{"formula": "Ir(MeCp)(cod) adsorbed on Ir(211)", "case": "cod: 1,5-cyclooctadiene", "xc": "rev-vdW-DF2", "shortest bond from adsorbate Ir to surface Ir [Å]": 2.66, "shortest C–Ir bond length between adsorbate and surface [Å]": 2.11, "max. C-C bond length (adsorbate) [Å]": 1.55, "maximum Ir-C bond length within the adsorbate [Å]": 2.24}